Computed values

[r2SCAN+DMFT at 600 K with a fixed double counting] Heusler Co2MnSi in Fm-3m: paramagnetic-state power factor at 600 K from dynamical mean-field theory = 3.7 μW/(cm K²)
[r2SCAN+DMFT at 600 K with a fixed double counting] MnPd7 in Fm-3m (remark: with mostly assumed scattering): paramagnetic-state power factor at 600 K from dynamical mean-field theory = 38.0 μW/(cm K²), electronic thermal conductivity κ_e in the paramagnetic state at 600 K from DMFT = 68.2 W/(m·K)